Computed values

HSE06 gives BaSrMgB₂S₆ [#8] (remark: doubtful: it includes the strain energy of another functional's geometry) a mixing enthalpy with respect to C2/m Ba₂MgB₂S₆ and C2/m Sr₂MgB₂S₆ of 2.510 meV atom⁻¹.